Computed values

Task: estimate the GGA-PBEsol result for Mg2K2PAs in P4mm.
Answer: lowest optical phonon at the zone centre (negative if imaginary) 98.45 cm⁻¹, mean electronic relative permittivity 6.549, mean lattice thermal conductivity at 300 K 3.591 W/(m K), lattice thermal conductivity across the c axis at 300 K 4.592 W/(m K), lattice thermal conductivity along the c axis at 300 K 1.588 W/(m K) and mean lattice thermal conductivity at 300 K with a single isotope of each element 3.639 W/(m K)

Task: estimate the GGA-PBEsol result for SnAg2MgTe4 in I-4 (under uniaxial strain of +2.4% in the [100] direction).
Answer: lowest optical phonon at the zone centre (negative if imaginary) 27.65 cm⁻¹

Task: estimate the r²SCAN result for WZnSrBaO6 in F-43m.
Answer: lowest optical phonon at the zone centre (negative if imaginary) -66.39 cm⁻¹

Task: estimate the HSE result for GeNb3C3Sn in Amm2.
Answer: lowest optical phonon at the zone centre (negative if imaginary) 77.41 cm⁻¹

Task: estimate the GGA-PBEsol result for NbLuSe4 in C2/c.
Answer: lowest optical phonon at the zone centre (negative if imaginary) 41.76 cm⁻¹

Task: estimate the GGA-PBEsol result for Rh3Ca2As in R-3m (under biaxial strain of -0.5% in the (0001) plane).
Answer: lowest optical phonon at the zone centre (negative if imaginary) 96.49 cm⁻¹

Q: What does PET-OMat-S (machine-learned potential) give for Bi2CdEu2 in Cmc2_1?
A: The lowest optical phonon at the zone centre (negative if imaginary) is 36.94 cm⁻¹.

Q: What does r²SCAN give for Bi2Ni in C2/m (uniaxial ε_[001] = +2.4%, ε⊥ = 0)?
A: The lowest optical phonon at the zone centre (negative if imaginary) is 46.15 cm⁻¹.

Task: estimate the SevenNet-0 (machine-learned potential) result for ReK2RbO4 in I-4 (under biaxial strain of +0.8% in the (001) plane).
Answer: lowest optical phonon at the zone centre (negative if imaginary) 67.43 cm⁻¹

Task: estimate the HSE result for ZrScSi2Sb2 in P4mm.
Answer: lowest optical phonon at the zone centre (negative if imaginary) 97.04 cm⁻¹

Task: estimate the HSE06+D3(BJ) result for SiSTe in R-3m (under biaxial strain of -1.5% in the (0001) plane).
Answer: lowest optical phonon at the zone centre (negative if imaginary) 30.17 cm⁻¹

Q: What does r²SCAN give for RuSrO3 in I4/mcm (under biaxial strain of -0.5% in the (110) plane)?
A: The lowest optical phonon at the zone centre (negative if imaginary) is -96.74 cm⁻¹.

Q: What does r²SCAN give for CsClF6 in R-3?
A: The lowest optical phonon at the zone centre (negative if imaginary) is 65.94 cm⁻¹.

Task: estimate the MACE-MPA-0 (machine-learned potential) result for Al4N3P in P3m1.
Answer: lowest optical phonon at the zone centre (negative if imaginary) 106.4 cm⁻¹

Q: What does SevenNet-l3i5 (machine-learned potential) give for TiGa2Al in I-4m2?
A: The lowest optical phonon at the zone centre (negative if imaginary) is 130.6 cm⁻¹.

Q: What does r2SCAN+D3(BJ) give for Na2RbSbO4 in I-42m (under biaxial strain of +3% in the (001) plane)?
A: The lowest optical phonon at the zone centre (negative if imaginary) is 100.1 cm⁻¹, the mean electronic relative permittivity is 2.714, the long-wavelength refractive index (mean over directions) is 1.647 and the birefringence (extraordinary less ordinary index) is 0.015.

Task: estimate the r²SCAN result for TaTe4 in P4/mcc (under uniaxial strain of +0.8% in the [001] direction).
Answer: lowest optical phonon at the zone centre (negative if imaginary) 40.04 cm⁻¹

Q: What does GGA-PBEsol give for WHg3N4 in I-42m?
A: The lowest optical phonon at the zone centre (negative if imaginary) is -27.48 cm⁻¹.

Task: estimate the PET-OMAD-S (machine-learned potential) result for Pd4VW in P4/mmm.
Answer: lowest optical phonon at the zone centre (negative if imaginary) 64.32 cm⁻¹

Task: estimate the rVV10 result for Cu3Cr in Pm-3m (remark: not the ground state).
Answer: lowest optical phonon at the zone centre (negative if imaginary) 159.8 cm⁻¹

Task: estimate the r²SCAN result for PdPtRuNb in Pmmm (remark: doubtful: differences from other cells or methods may come from unequal k-meshes, smearings or other settings).
Answer: lowest optical phonon at the zone centre (negative if imaginary) 100.8 cm⁻¹

Q: What does GGA-PBEsol give for SnSrO3 in Imma (sheared by +1.5% between the [010] and [100] axes)?
A: The lowest optical phonon at the zone centre (negative if imaginary) is 77.33 cm⁻¹, the mean electronic relative permittivity is 4.471 and the long-wavelength refractive index (mean over directions) is 2.115.

Q: What does GGA-PBEsol give for Nb3CN2 in Amm2?
A: The lowest optical phonon at the zone centre (negative if imaginary) is 177.1 cm⁻¹, the electron-phonon coupling constant λ is 0.306 and the electrons' mean free path at 300 K is 8.857 nm.

Q: What does PET-OMAD-S+D3(BJ) (machine-learned potential) give for As4S3O in P1 (+3% biaxial strain in the (001) plane)?
A: The lowest optical phonon at the zone centre (negative if imaginary) is 44.55 cm⁻¹.

Task: estimate the GGA-PBEsol result for Cu2BeSiS4 in I-42m.
Answer: lowest optical phonon at the zone centre (negative if imaginary) 107.5 cm⁻¹, mean electronic relative permittivity 7.510 and long-wavelength refractive index (mean over directions) 2.740

Q: What does HSE give for AgCoV4 in P4/mmm?
A: The lowest optical phonon at the zone centre (negative if imaginary) is 45.67 cm⁻¹.

Q: What does GGA-PBEsol give for PbCaSr2Te4 in P2/m (under uniaxial strain of +1.5% in the [001] direction)?
A: The lowest optical phonon at the zone centre (negative if imaginary) is 39.64 cm⁻¹, the mean electronic relative permittivity is 8.142 and the long-wavelength refractive index (mean over directions) is 2.853.

Task: estimate the PET-OMAD-S (machine-learned potential) result for Ti4TaV3Mn2 in Amm2.
Answer: lowest optical phonon at the zone centre (negative if imaginary) 22.66 cm⁻¹

Q: What does LDA give for SnMgO2 in I4mm ((100) biaxial strain, ε∥ = +1%, ε⊥ = 0)?
A: The lowest optical phonon at the zone centre (negative if imaginary) is 220.0 cm⁻¹.

Task: estimate the r²SCAN result for AgPtTi in I4mm (in the TiNiAg lattice).
Answer: lowest optical phonon at the zone centre (negative if imaginary) 163.1 cm⁻¹

Q: What does HSE give for Al2ZnAu3 in P4/mmm?
A: The lowest optical phonon at the zone centre (negative if imaginary) is 28.94 cm⁻¹.

Task: estimate the r²SCAN result for MnPb2 in I4/mcm (+1.5% shear strain between [110] and [001]).
Answer: lowest optical phonon at the zone centre (negative if imaginary) 46.45 cm⁻¹